DFT results

Ag$_{2}$Zn$_{2}$Ga$_{5}$ (P$\bar{1}$) by r²SCAN -> states at the Fermi level 0.26 per eV per atom